[r²SCAN+rVV10] monoclinic Rb₅TlSe₄ in P2₁/m, monoclinic: magnetic moment = 0.0 μB per atom
[r²SCAN] tetragonal SmNi₂P₂ in I4/mmm, tetragonal (remark: 4f moments left out): magnetic moment = 0.0 μB per atom
[r²SCAN] orthorhombic CdBeSe₂ in Pna2₁, orthorhombic: magnetic moment = 0.0 μB per atom
[r²SCAN] half-Heusler LiMgP in F-43m, cubic: magnetic moment = 0.0 μB per atom